{"formula": "Mo7SeBr16Cl8", "sg": "Cm", "xc": "r²SCAN+U+rVV10", "bulk modulus [GPa]": 13}